DFT results

Experimentally, unstrained WS2 (2H, P63/mmc) has a band gap of 1.4 eV (bulk, indirect). Within HSE06, WS2 in P63/mmc (+3.6% biaxial strain in the (0001) plane, other dimensions held) is found to have a calculated E_gap of 1.09 eV.